Computed values

| formula | case | theory | remark | result |
|---|---|---|---|---|
| low-density non-crystalline InGaZnO$_4$ (mass density 4.75 g/cm³) | Zn atom (bonded to 4 O; 3.17 Å from the defect) at an O vacancy holding two H (charge 0; as two H on metals; the missing O was bonded to 1 In and 3 Zn; nearest metals Zn at 1.8 Å, In at 1.9 Å, Zn at 2.0 Å, Zn at 3.2 Å and Zn at 3.2 Å) | HSE06 on r²SCAN geometries | such values missed their lab check; a learned potential made the glass; includes a lasting rearrangement of the glass | zinc-67 quadrupolar coupling C_Q -7.8 MHz |
| Si(110) with one H bonded to every outermost Si atom | etch step (*Si)(*SiH)2SiBr + Br(g) → (*SiH)2SiBr2 + *Si• (Br• breaking the Si-Si back bond), A = 1.25 nm² per surface cell | HSE06-D3(BJ)//r²SCAN+rVV10 | this method missed its lab check on barriers; a barrierless path may exist; a lower path may exist; semilocal DFT tends to lower or remove radicals' barriers; the etchant has already bound at the start; the saddle may be that of another motion | energy barrier referenced to an intermediate 0.43 eV |
| defect complex of an oxygen vacancy and an added sulfur atom near the a-SiO$_2$/a-InGaZnO$_4$ heterointerface | in the amorphous InGaZnO$_4$, 1.3 Å away from interface 1 | HISS | one site in one model; a lower structure may be missing; the passivant doesn't stay bonded at the defect; includes a wider rearrangement of the stack; an unsure charge correction; its depth differs with its charge; not checked against measurements | passivation energy referenced to crystalline orthorhombic S$_8$, negative when exothermic, with E$_F$ at mid-gap of amorphous InGaZnO$_4$ -3.01 eV; reaction energy of defect + H$_2$S → passivated defect + H$_2$ (negative if exothermic), Fermi level at mid-gap of amorphous InGaZnO$_4$ -2.51 eV |
| decomposition of surface-bound NHN to surface-bound N$_2$ and hydrogen adatom on Rh(100) | - | harmonic transition-state theory on optB88-vdW//rev-vdW-DF2 | the same calculation in rev-vdW-DF2 missed its lab check on barriers | log10 of the forward rate constant in s⁻¹ at 200 °C 5.9; log10 of the forward rate constant in s⁻¹ at 300 °C 7.2; log10 of the forward rate constant in s⁻¹ at 400 °C 8.2; log10 of the reverse rate constant in s⁻¹ at 300 °C, per site at unit coverages 2.7 |
| cubic gallium(III) phosphide | O-Si pair (O$_\text{P}$–Si$_\text{Ga}$), charge +1, spin 1/2, about Cs symmetry, nucleus: O with 1 Si at 1.64 Å and 1 Ga at 2.00 Å, part of the defect, 2.96 Å from the atom with the most spin | r²SCAN on HSE06 geometries | this charge is never the stable one; in a test radical the isotropic part was over 25% off the all-electron value | a$_{iso}$(¹⁷O) -146 MHz; ¹⁷O dipolar hyperfine coupling T (A∥ = a$_{iso}$ + 2T) -4.94 MHz |
| the reaction CHOH* → CH* + OH* on Si/Ti-terminated C54-TiSi2(131) (axes a < b < c) | - | optB88-vdW//rev-vdW-DF2 | not checked against measurements | reaction energy with each species adsorbed separately -1.81 eV |
| perovskite-type CaTiO$_3$ containing 1 K on Ca sites and 1 Nb on Ti sites per 8 formula units | one special quasirandom structure, stress-free, space group P1, pseudo-cubic axes ordered a ≤ b ≤ c | LDA | not checked against measurements; the perovskite cell's tilts and polarity may come from its cation order; includes local shifts around the defects | mean Ti polar displacement along the a axis 0.010 angstrom; site-averaged Ti polar displacement δ$_b$ 0.013 angstrom; average polar shift of Ti in the c direction 0.051 angstrom |
| hydroxylated anatase TiO$_2$ (001) facet with 4.7 singly coordinated OH groups per nm² | F atom (bonded to Si; one of 2 alike) of intact adsorbed SiF4, surface coverage 0.78 nm⁻² | r²SCAN ΔSCF on r²SCAN+rVV10 geometries | not checked against measurements; the real surface's full reconstruction is left out | F 1s core-electron binding energy shift (ΔCEBE) relative to F bound to Si in an isolated SiF$_4$ molecule -2.45 eV; initial-state term of ΔE$_B$(F 1s) relative to F attached to Si in SiF$_4$ gas -0.97 eV; core-hole screening part of the F 1s CLS relative to F bonded to Si in an isolated SiF$_4$ molecule -1.48 eV |